Crystal	Space group	System	Theory	Computed band gap [eV]
Pd5Ag3 intermetallic	No. 65	under uniaxial strain of +1.6% in the [010] direction	rMS-RPBEl	0.00
Mg2ScPd3 intermetallic	No. 123	-	sX-LDA	0.00
KCa2InCl6	R3	-	TPSSh	4.59
sodium calcium phosphide NaCaP	No. 129	-	HSE06 hybrid DFT	2.01